Simulation summary

With DFT-r2SCAN, we obtain for a Ga dangling bond with N_3 back-bonding and an added S, near the SiO<sub>2</sub>/GaN interface on the polar faces (depth 0.7 Å in the GaN, Ga-polar (0001) face against SiO<sub>2</sub>, interface 1) (remark: one site in one model; one charge is only metastable; a lower structure may be missing; the passivant also bonds to other atoms; the same calculation in HSE06 missed its lab check) an ε(+2/+1) − E<sub>VBM</sub>, GaN of -0.70 eV.

With TASK, we obtain for an N vacancy near the interface of Si3N4 on GaN(1-100) (1.6 Å into the GaN from interface 2, at a site bonded to 4 Ga) (remark: one site in one model; a metastable level in HSE06; the same calculation in HSE06 missed its lab check) an ε(+2/+1) − E<sub>VBM</sub>, GaN of 0.17 eV.